Computed values

| Compound | Symmetry | Case | experiment | Theory | Remark | Calculated bandgap energy [eV] |
|---|---|---|---|---|---|---|
| Mn3Co7 | P4/mmm | (101) surface, 4.8 Å film | - | HSE06 hybrid DFT | not the ground state | 0.00 |
| tetragonal Cs2UI2Br4 | No. 139 | - | - | AM05+U+SOC | - | 1.68 |
| (001)-oriented orthorhombic ZrAg4 surface | No. 71 | 7.3 Å slab | - | HISS | - | 0.00 |
| (110)-oriented tetragonal RhBi4 surface | No. 125 | 19.9 Å slab | bulk RhBi4 (hexagonal): band gap 0 eV (a metal, no gap) | HSE06 hybrid DFT | - | 0.00 |
| Lu4SnGe3O14 | R-3m | - | - | HSE06 hybrid DFT | - | 4.96 |
| CaYAgS3 | P21/m | (100) surface, 21.9 Å film | - | r2SCAN meta-GGA | - | 1.11 |
| (11-20)-oriented rhombohedral VGaO2 surface | No. 166 | 6.9 Å slab | - | r2SCAN meta-GGA | - | 0.00 |
| (100)-oriented tetragonal Mg2Zn3S4Se surface | No. 119 | 5.8 Å slab | - | HSE06 hybrid DFT | - | 3.24 |
| cubic Rb2ReBr6 | No. 225 | - | - | r2SCAN+SOC | not the ground state | 1.27 |
| rhombohedral Rb3KIn4Sb4H4 | No. 160 | - | - | PBEsol0 | - | 1.95 |
| (101)-oriented tetragonal YFeB surface | No. 129 | 12.7 Å slab | - | HSE06 hybrid DFT | - | 0.00 |
| (001)-oriented monoclinic KICl2 surface | No. 15 | 13.0 Å slab | - | HSE06 hybrid DFT | - | 3.52 |
| hexagonal SrRhAs | No. 194 | - | - | r2SCAN+SOC | - | 0.00 |
| YAgS2 | P2/m | - | - | HSE06 hybrid DFT | - | 2.98 |
| triclinic ordered PbS0.2Se0.8 | No. 2 | - | - | r2SCAN meta-GGA | - | 0.68 |
| monoclinic Cr2Rh3Pt4 | No. 12 | - | - | MGGAC | not the ground state; doubtful | 0.00 |
| (110)-oriented tetragonal TiRu3Al2 surface | No. 123 | 8.5 Å slab | - | r2SCAN+D3(BJ) | - | 0.00 |
| CoAg2Cu2 | I4/mmm | (101) surface, 8.1 Å film | - | PBEsol+DMFT | - | 0.00 |
| CaMnRuSi2 | I-4m2 | (100) surface, 7.9 Å film | - | HSE06 hybrid DFT | - | 0.00 |
| (110)-oriented beta-Sr2GeN2 surface | - | 9.7 Å slab | - | GGA-PBEsol | - | 0.47 |
| EuTiO3Cl | - | (100)-oriented film, thickness ≈ 9 Å, S substituted for the outermost O | - | GGA-PBEsol | - | 0.00 |
| monoclinic ordered InP0.5As0.5 | No. 8 | - | - | HSE12 | - | 1.09 |
| orthorhombic Mg2Cd2S3Se | No. 38 | - | - | HSEsol | - | 2.60 |
| Pt2Sn3 | R-3c | (11-20) surface, 10.2 Å film | - | HSE06 hybrid DFT | - | 0.00 |
| Hf3Se4 | C2/m | (010) surface, 8.9 Å film | - | HISS | - | 0.00 |
| LaAu2AgAl2 | P-3m1 | - | - | HISS | - | 0.00 |
| orthorhombic NbCoTe2 | No. 64 | - | - | HSE06+D3(BJ) | - | 0.00 |
| TiCoNi2Al2 | - | (010)-oriented film, approximately 12 Å thick, indexed in the ordered unit cell, with Ge on the outermost Al sites | - | HSE06 hybrid DFT | - | 0.00 |
| orthorhombic CoAlO4 | No. 65 | - | - | r2SCAN meta-GGA | - | 0.00 |
| tetragonal Ti2Ga5 | No. 127 | - | - | PBEsol+D3(BJ)+SOC | - | 0.00 |
| monoclinic RhPd4Pt4 | No. 8 | - | - | optB86b-vdW | - | 0.00 |
| ZrS2 | - | (001) film, about 13 Å thick, with Te for the outermost S | - | HISS+SOC | doubtful: the k-points may have missed a band edge, or a crossing of bands | 0.18 |